| Compound | Case | Method | Remark | Zero-point correction to the reaction energy (from the separated reactants to the product) [eV] |
|---|---|---|---|---|
| H/Si(110) at a coverage of one H on every top-layer Si atom | etch step F(g) → F (on the site's neighbour Si), with the surface's Si-Si (the named bond) parted (the first reaction of F• near the Si-Si chain bond of (*Si)(*SiH)SiF2; once the site has reacted with 1 HF), in-plane cell area of 1.25 nm² | r2SCAN+rVV10 | - | 0.07 |
| β-Si3N4(0001) with 6.0 F and 6.0 NH per nm² | etch step (*N)2(*NH)SiF + CH3F(g) → (*N)2SiF2 + *NH(CH3) (CH3F breaking the Si-N back bond (to *NH)), 1.50 nm² cell | r2SCAN+rVV10 | the path runs on past a lower adduct | 0.12 |